DFT results

| Compound | Symmetry | System | Method | Remark | Result |
|---|---|---|---|---|---|
| alpha-copper indium diselenide | - | W incorporated on the In sublattice, site fraction 1/10 | DFT (r2SCAN) | - | lattice parameter a 5.781 angstrom; unit cell dimension c 11.67 angstrom; mean dopant–neighbour distance over the 4 closest atoms 2.438 angstrom; ΔV_atom/V_atom -0.752 % |
| Lu3TeSe2H3 | No. 155 | - | DFT (r2SCAN) | - | m_e* 0.25 m_e |
| Ba2ZnBi2 | No. 36 | Se incorporated on the Bi sublattice (8-fold site), site fraction 1/12 | DFT-PBEsol | doubtful | energy of substitution -1.53 eV |
| Au8CuIn2 | No. 71 | neutral Cu self-interstitial, supercell size: 33 atoms, reference: pure elements | r2SCAN+SOC | doubtful: it includes the strain energy of another functional's geometry | formation enthalpy 0.23 eV |
| ZrMn2B2 | I4/mmm | neutral Zr vacancy, 25-atom cell | DFT-PBEsol | - | density of states within about 0.4 eV of the Fermi energy 0.779 states/eV per atom; spin polarization P close to the Fermi level 31.42 %; net spin magnetization integrated over the cell 8.046 μ_B; highest spin moment of any atom 1.119 μ_B |
| Ga6P5Sb | No. 8 | (010)-oriented surface, d_slab = 11.7 Å | HISS | - | ionization potential 5.39 eV |
| Y6Rh5Pd | Cmmm | (010) surface, 14.4 Å film | DFT-PBEsol | - | density of states within about 0.2 eV of the Fermi energy 0.561 states/eV per atom |
| IrPt | No. 141 | - | optPBE-vdW | - | density of states within about 0.2 eV of the Fermi energy 1.197 states/eV per atom; mean carrier speed at the Fermi energy 4.341 10⁵ m/s |
| silver metaborate | No. 15 | (100)-oriented surface, d_slab = 8.7 Å | hybrid DFT (HSE06) | - | conduction band minimum below the vacuum level 4.46 eV |
| Y3PtZn2 | No. 164 | (10-10)-oriented surface, d_slab = 8.5 Å | DFT (r2SCAN) | - | density of states within about 0.2 eV of the Fermi energy 0.731 states/eV per atom |
| Hf3RuZn2 | No. 123 | (110)-oriented surface, d_slab = 4.6 Å | DFT-PBEsol | - | surface energy 2.00 J/m2 |
| CsRbTeSe | No. 156 | As incorporated on the Te sublattice, site fraction 1/9 | TM | - | net spin magnetization integrated over the cell 1 μ_B; highest spin moment of any atom 0.296 μ_B |
| Sr2Au4Ga3Al | No. 115 | neutral Ga on the Au site (site 1 of 3), calculated in a cell of 30 atoms | rev-vdW-DF2 | - | density of states within about 0.4 eV of the Fermi energy 0.429 states/eV per atom |
| NaLi2CrO4 | No. 121 | Sr incorporated on the Na sublattice, site fraction 1/4 | r2SCAN+rVV10 | - | net spin magnetization integrated over the cell 5 μ_B; highest spin moment of any atom 1.061 μ_B |
| TiAl3-type VPt3 | - | Sb incorporated on the vanadium sublattice, site fraction 1/8 | DFT (LDA) | doubtful: it includes the strain energy of another functional's geometry | energy of substitution 1.72 eV |
| ZrPdAs | No. 194 | neutral Zr-site vacancy (site 2 of 2), supercell size: 36 atoms, reference: pure elements | r2SCAN+D3(BJ)-ATM | doubtful | formation enthalpy 2.79 eV |
| CoNiB | No. 43 | - | PET-OMat-S (machine-learned potential) | - | atomic volume 9.4 Å³ per atom |
| Ti4CoCu3 | No. 99 | Mo incorporated on the Ti sublattice (site 1 of 3), site fraction 1/16 | hybrid DFT (HSE06) | - | density of states within about 0.4 eV of the Fermi energy 0.496 states/eV per atom |
| ordered GaP0.2Sb0.8 | No. 82 | Ge incorporated on the Ga sublattice (next to 4 Sb), site fraction 1/20 | DFT-PBEsol | doubtful | energy of substitution 0.76 eV |
| Cr3Si-type Nb3Si | - | Mn incorporated on the Si sublattice, 25% Mn-doped | PBEsol+SOC | - | density of states within about 0.4 eV of the Fermi energy 0.919 states/eV per atom |
| barium hexafluoronickelate(IV) | No. 166 | (11-20)-oriented surface, d_slab = 3.7 Å | DFT-PBEsol | - | surface energy 0.25 J/m2 |
| Sr5N2Se2 | No. 12 | - | DFT (LDA) | - | E_form -1.54 eV/atom |
| Ta4Mo | No. 139 | (101)-oriented surface, d_slab = 9.5 Å | DFT-PBEsol | - | surface energy 3.11 J/m2 |
| Rb2MnCl6 | No. 225 | I incorporated on the Cl sublattice, site fraction 1/24 | HLE16 | doubtful | theoretical width of the largest electronic gap close to E_F 1.467 eV |